DFT results

ZnSrBaB$_{2}$O$_{6}$ (Cm) by vdW-DF-C09 (remark: doubtful: it includes the strain energy of another functional's geometry) → E$_{form}$ -2.77 eV per atom
MgAu2SnSe3Te (Cm) by DFT-PBEsol → E$_{form}$ -0.30 eV per atom